Computed values

monoclinic C4H12Cl2FeO4 (P21/c) by r²SCAN+rVV10 => mean on site force constant (Fe) 148 N/m, mean on site force constant (H) 239 N/m, mean on site force constant (C) 820 N/m, mean on site force constant (O) 500 N/m, mean on site force constant (Cl) 57 N/m
monoclinic Cu2ZnSnTe2Se2 (C2) by r²SCAN + SOC (remark: The undoped crystal's own electrons and holes change the coefficient by 10 μV/K or more up to 10¹⁹ per cm³ at 300 K, up to 10²⁰ at 600 K and up to 10²⁰ at 900 K, and the second set's often at heavier doping and lower temperature too. Those values, of which some even have their sign reversed, hang on the gap, and on giving electrons and holes the same relaxation time. r2SCAN usually makes a gap too narrow. HSE06 gives these bands a gap of 0.50 eV) => undoped carriers of each sign (300 K) 3.7e+18 per cm³, undoped carriers of each sign (600 K) 1.8e+19 per cm³, undoped carriers of each sign (900 K) 4.6e+19 per cm³
tetragonal GdPS4 (I41/acd), T = 300 K by DFT-r2SCAN => frequency below which heat is carried in 100 nm grains (50%) 37 cm-1, frequency below which heat is carried in 100 nm grains (90%) 82 cm-1
orthorhombic Ag3VSe2S2 (Cmm2) by r²SCAN + SOC (remark: The undoped crystal's own electrons and holes change the coefficient by 10 μV/K or more up to 10¹⁸ per cm³ at 600 K and up to 10¹⁹ at 900 K, and the second set's often at heavier doping and lower temperature too. Those values hang on the gap, and on giving electrons and holes the same relaxation time. r2SCAN usually makes a gap too narrow. HSE06 gives these bands a gap of 1.57 eV) => undoped conductivity over relaxation time (a, 600 K) 0.0095 ×10¹⁸ per Ω m s, undoped conductivity over relaxation time (a, 900 K) 0.21 ×10¹⁸ per Ω m s, undoped conductivity over relaxation time (b, 600 K) 0.010 ×10¹⁸ per Ω m s, undoped conductivity over relaxation time (b, 900 K) 0.24 ×10¹⁸ per Ω m s, undoped conductivity over relaxation time (c, 600 K) 0.0089 ×10¹⁸ per Ω m s, undoped conductivity over relaxation time (c, 900 K) 0.20 ×10¹⁸ per Ω m s